First-principles data

Formula  System  Theory  Remark  net growth per cycle (GPC) of Rh at 300 °C [atoms/nm²]  net growth per cycle (GPC) of Rh at 400 °C [atoms/nm²]
thermal ALD of Rh on Rh(111) from Rh(Me-amd)(CO)2, then N2H4  doses: 10 Pa for 2 s then 100 Pa for 10 s, with 5 s purges, Me-amd: N,N'-dimethylacetamidinate  a mean-field microkinetic model on optB88-vdW//rev-vdW-DF2 (worse than guessing on published processes)  this model missed its lab check; the model has no sink for the precursor's carbon, so any that stays limits growth; unlimited, CVD-like growth from an endless supply of gas, with solid C favoured  3.1  36